With LDA, we obtain for GeSb2SeTe3 (R3m, No. 160) a shear modulus (Hill average) of 27.40 GPa, a Young's modulus (Hill average) of 67.80 GPa, an elastic constant C11 of 94.04 GPa, an elastic constant C12 of 24.11 GPa and an elastic constant C13 of 28.47 GPa.
Calculations on Fe2MoNi2 (C2/m) with EAM (force field) yield a shear modulus (Hill average) of 58.96 GPa, a Young's modulus (Hill average) of 156.5 GPa, a highest zone-centre vibration of the computed cell of 280.5 cm⁻¹, an energy of mixing from Fe3Ni2 and Mo3Ni2 in the C2/m structure of -15.22 meV/atom, a Poisson's ratio (Hill average) of 0.327 and a longitudinal speed of sound in a polycrystal of 5.159 km/s.
Calculations on ordered CsPbBr2.5Cl0.5 (I4/mmm, No. 139) with PET-MAD-S 1.6+D3(BJ) (machine-learned potential) yield a shear modulus (Hill average) of 8.97 GPa, a Young's modulus (Hill average) of 23.64 GPa and a highest zone-centre vibration of the computed cell of 216.8 cm⁻¹.
With PET-OMat-S (machine-learned potential), we obtain for pyrite-type PtAs2 a shear modulus (Hill average) of 77.78 GPa, a Young's modulus (Hill average) of 196.8 GPa, an elastic constant C11 of 276.4 GPa, an elastic constant C12 of 70.97 GPa, an elastic constant C44 of 64.49 GPa and a Poisson's ratio (Hill average) of 0.265.
Calculations on InGa5Al2P6Sb2 (Fmm2) with PET-OMat-S (machine-learned potential) yield a shear modulus (Hill average) of 37.93 GPa, a Young's modulus (Hill average) of 95.12 GPa, a highest zone-centre vibration of the computed cell of 407.5 cm⁻¹, an energy of mixing from Ga3AlP3Sb and In3AlP3Sb in the Pmm2 structure of 1.721 meV/atom, a Poisson's ratio (Hill average) of 0.254 and a Vickers hardness (empirical estimate) of 5.728 GPa.
With PET-MAD-S 1.6 (machine-learned potential), we obtain for ordered In0.5Ga0.5As0.75Sb0.25 (Pmm2, No. 25) a shear modulus (Hill average) of 30.06 GPa, a Young's modulus (Hill average) of 76.16 GPa, a Poisson's ratio (Hill average) of 0.267, a Vickers hardness (empirical estimate) of 4.539 GPa, a longitudinal speed of sound in a polycrystal of 4.149 km/s and a transverse speed of sound in a polycrystal of 2.340 km/s.
Calculations on Al3InB2N6 (P1) with PET-OMat-S (machine-learned potential) yield a shear modulus (Hill average) of 137.3 GPa, a Young's modulus (Hill average) of 339.9 GPa, a highest zone-centre vibration of the computed cell of 900.1 cm⁻¹, an energy of mixing from AlInN2 and AlBN2 in the Cm structure of 50.23 meV/atom, a Poisson's ratio (Hill average) of 0.238 and a longitudinal speed of sound in a polycrystal of 9.544 km/s.
With SevenNet-0 (machine-learned potential), we obtain for Cs2TiPCl (P-6m2) a shear modulus (Hill average) of 6.78 GPa, a Young's modulus (Hill average) of 18.33 GPa, an elastic constant C11 of 32.00 GPa, an elastic constant C12 of 24.94 GPa, an elastic constant C13 of 5.78 GPa and an elastic constant C33 of 49.42 GPa.
Calculations on SnPbSi2Ge4 (Cm, No. 8) with r2SCAN yield a shear modulus (Hill average) of 42.54 GPa, a Young's modulus (Hill average) of 104.0 GPa, a highest zone-centre vibration of the computed cell of 386.0 cm⁻¹, a Poisson's ratio (Hill average) of 0.222, a longitudinal speed of sound in a polycrystal of 4.644 km/s and a transverse speed of sound in a polycrystal of 2.777 km/s.
With PET-OMAD-S (machine-learned potential), we obtain for Ca2CdGe (Fmmm, No. 69) a shear modulus (Hill average) of 25.99 GPa, a Young's modulus (Hill average) of 64.60 GPa and a Poisson's ratio (Hill average) of 0.243.
Calculations on Al6As2PSb3 (P31m, No. 157) with PBE yield a shear modulus (Hill average) of 33.12 GPa, a Young's modulus (Hill average) of 83.42 GPa, a highest zone-centre vibration of the computed cell of 389.2 cm⁻¹ and an energy of mixing from Al2AsSb and Al2PSb in the P3m1 structure of -1.120 meV/atom.
With PET-OMat-S+D3(BJ) (machine-learned potential), we obtain for ordered Na2Se0.5S2.5 (Cm, No. 8) a shear modulus (Hill average) of 12.49 GPa, a Young's modulus (Hill average) of 32.96 GPa, a highest zone-centre vibration of the computed cell of 426.6 cm⁻¹, an energy of mixing from Na2S3 and Na2Se3 in the Cmc21 structure of -1.298 meV/atom, a Poisson's ratio (Hill average) of 0.319 and a longitudinal speed of sound in a polycrystal of 4.200 km/s.
With MACE-MPA-0 (machine-learned potential), we obtain for ordered PdSi0.75Ge0.25 (Pm, No. 6) a shear modulus (Hill average) of 55.12 GPa, a Young's modulus (Hill average) of 145.4 GPa, a highest zone-centre vibration of the computed cell of 313.1 cm⁻¹, an energy of mixing from PdSi and PdGe in the Pnma structure of 4.244 meV/atom, a Poisson's ratio (Hill average) of 0.319 and a longitudinal speed of sound in a polycrystal of 5.090 km/s.
With PET-OMAD-S (machine-learned potential), we obtain for Hf3TiCN3 (P4mm) a shear modulus (Hill average) of 164.7 GPa, a Young's modulus (Hill average) of 404.7 GPa, an elastic constant C11 of 465.3 GPa, an elastic constant C12 of 189.2 GPa, an elastic constant C13 of 98.50 GPa and an elastic constant C33 of 533.0 GPa.
Calculations on BiSbN2F2 (C2/c) with PET-MAD-S 1.6+D3(BJ) (machine-learned potential) yield a shear modulus (Hill average) of 40.09 GPa, a Young's modulus (Hill average) of 101.8 GPa and a Poisson's ratio (Hill average) of 0.269.
Calculations on ordered In0.6Al0.4As0.8Sb0.2 (R3m, No. 160) with PBE yield a shear modulus (Hill average) of 17.81 GPa, a Young's modulus (Hill average) of 47.84 GPa, an elastic constant C11 of 73.64 GPa, an elastic constant C12 of 49.48 GPa, an elastic constant C13 of 27.33 GPa and an elastic constant C33 of 101.8 GPa.
With SevenNet-l3i5 (machine-learned potential), we obtain for ordered Na2Si0.5Ge0.5O3 (Cm, No. 8) a shear modulus (Hill average) of 29.84 GPa, a Young's modulus (Hill average) of 76.51 GPa, a highest zone-centre vibration of the computed cell of 974.9 cm⁻¹, an energy of mixing from Na2SiO3 and Na2GeO3 in the Cmc21 structure of 2.062 meV/atom, a Poisson's ratio (Hill average) of 0.282 and a longitudinal speed of sound in a polycrystal of 5.837 km/s.
Calculations on BiSbSe3 (R3m, No. 160) with PBE+D3(BJ) yield a shear modulus (Hill average) of 25.30 GPa, a Young's modulus (Hill average) of 62.77 GPa, an elastic constant C11 of 89.92 GPa, an elastic constant C12 of 24.62 GPa, an elastic constant C13 of 25.58 GPa and an elastic constant C33 of 47.59 GPa.
Calculations on W2MoS3Se3 (Cm, No. 8) with PET-OMat-S+D3(BJ) (machine-learned potential) yield a shear modulus (Hill average) of 36.00 GPa, a Young's modulus (Hill average) of 89.04 GPa and a Poisson's ratio (Hill average) of 0.236.
Calculations on ZrV2Si6 (C222) with MACE-MPA-0 (machine-learned potential) yield a shear modulus (Hill average) of 118.0 GPa, a Young's modulus (Hill average) of 287.4 GPa, a highest zone-centre vibration of the computed cell of 400.1 cm⁻¹, a Poisson's ratio (Hill average) of 0.218, a longitudinal speed of sound in a polycrystal of 8.253 km/s and a transverse speed of sound in a polycrystal of 4.957 km/s.
With MACE-MPA-0+D3(BJ) (machine-learned potential), we obtain for ordered K0.5Na2.5SbO4 (P2, No. 3) a shear modulus (Hill average) of 38.71 GPa, a Young's modulus (Hill average) of 98.31 GPa, a highest zone-centre vibration of the computed cell of 654.7 cm⁻¹, an energy of mixing from K3SbO4 and Na3SbO4 in the P2/c structure of 3.089 meV/atom, a Poisson's ratio (Hill average) of 0.270 and a longitudinal speed of sound in a polycrystal of 5.386 km/s.
With PET-OMat-S (machine-learned potential), we obtain for IrPd2Ni3Si3 (Amm2, No. 38) a shear modulus (Hill average) of 69.06 GPa, a Young's modulus (Hill average) of 185.3 GPa, a highest zone-centre vibration of the computed cell of 382.3 cm⁻¹, an energy of mixing from PdNiSi and IrNiSi in the P-62m structure of -9.962 meV/atom, a Poisson's ratio (Hill average) of 0.342 and a longitudinal speed of sound in a polycrystal of 5.442 km/s.
With PET-OMat-S (machine-learned potential), we obtain for PtCdAl4 (R-3m, No. 166) a shear modulus (Hill average) of 26.08 GPa, a Young's modulus (Hill average) of 71.01 GPa, an elastic constant C11 of 126.2 GPa, an elastic constant C12 of 69.15 GPa, an elastic constant C13 of 64.75 GPa and an elastic constant C33 of 118.9 GPa.
With SevenNet-l3i5 (machine-learned potential), we obtain for CdMnTe2 (P312, No. 149) (remark: not the ground state) a shear modulus (Hill average) of 10.24 GPa, a Young's modulus (Hill average) of 28.59 GPa, an elastic constant C11 of 65.72 GPa, an elastic constant C12 of 42.30 GPa, an elastic constant C13 of 33.86 GPa and an elastic constant C33 of 60.72 GPa.
With MACE-MPA-0 (machine-learned potential), we obtain for ZnSnO3 (C2/m, No. 12) a shear modulus (Hill average) of 34.93 GPa, a Young's modulus (Hill average) of 90.94 GPa, a Poisson's ratio (Hill average) of 0.302, a longitudinal speed of sound in a polycrystal of 4.748 km/s, a transverse speed of sound in a polycrystal of 2.529 km/s and an elastic Debye temperature of 348.1 K.
With GFN1-xTB (tight binding), we obtain for AlB4N5 (R3m, No. 160) a shear modulus (Hill average) of 211.0 GPa, a Young's modulus (Hill average) of 510.1 GPa, an elastic constant C11 of 612.9 GPa, an elastic constant C12 of 134.8 GPa and an elastic constant C13 of 120.1 GPa.
With MACE-MPA-0 (machine-learned potential), we obtain for ScInO3 (R3c, No. 161) a shear modulus (Hill average) of 71.39 GPa, a Young's modulus (Hill average) of 186.7 GPa, an elastic constant C11 of 274.4 GPa, an elastic constant C12 of 134.2 GPa, an elastic constant C13 of 103.9 GPa and an elastic constant C33 of 234.3 GPa.
With PET-OMat-S (machine-learned potential), we obtain for ordered Mg0.25Zn0.75Ge0.5Si0.5N2 (P1, No. 1) a shear modulus (Hill average) of 101.7 GPa, a Young's modulus (Hill average) of 254.7 GPa, a highest zone-centre vibration of the computed cell of 872.8 cm⁻¹, an energy of mixing from Zn2GeSiN4 and Mg2GeSiN4 in the P21 structure of -2.212 meV/atom, a Poisson's ratio (Hill average) of 0.252 and a longitudinal speed of sound in a polycrystal of 7.880 km/s.
With PET-MAD-S 1.6+D3(BJ) (machine-learned potential), we obtain for CuAg3Br4 (P-43m, No. 215) a shear modulus (Hill average) of 2.66 GPa, a Young's modulus (Hill average) of 7.81 GPa, a highest zone-centre vibration of the computed cell of 163.5 cm⁻¹, an energy of mixing from AgBr and CuBr in the F-43m structure of -0.145 meV/atom, a Poisson's ratio (Hill average) of 0.466 and a longitudinal speed of sound in a polycrystal of 2.787 km/s.
Calculations on In2GaPAs2 (P3m1) with PBE yield a shear modulus (Hill average) of 28.92 GPa, a Young's modulus (Hill average) of 73.63 GPa, an elastic constant C11 of 94.39 GPa, an elastic constant C12 of 34.85 GPa, an elastic constant C13 of 29.31 GPa and an elastic constant C33 of 111.3 GPa.
With WC, we obtain for zincblende CdSe a shear modulus (Hill average) of 14.66 GPa, a Young's modulus (Hill average) of 40.37 GPa, an elastic constant C11 of 66.00 GPa, an elastic constant C12 of 48.64 GPa, an elastic constant C44 of 20.84 GPa and a Poisson's ratio (Hill average) of 0.376. When CdSe (F-43m) is measured, the Young's modulus is 53 GPa (film, on GaSb (211)B substrate, nanoindentation). When CdSe (P63mc) is measured, the shear modulus is 15 GPa (polycrystal, 298 K) and the Poisson's ratio is 0.37.
With PET-MAD-S 1.6 (machine-learned potential), we obtain for Li7Au2N3 (R-3m, No. 166) a shear modulus (Hill average) of 43.62 GPa, a Young's modulus (Hill average) of 108.6 GPa, an elastic constant C11 of 120.4 GPa, an elastic constant C12 of 34.23 GPa, an elastic constant C13 of 17.07 GPa and an elastic constant C33 of 297.7 GPa.